Q: What does HSE06 give for PbHgS2 [P3m1]?
A: The volume is 26.9 Å³ per atom.

Q: What does PBEsol give for the (11-20) surface plane of HgIn₄As₄Se [R3m] (8.6 Å thin film)?
A: The electron affinity is 4.21 eV.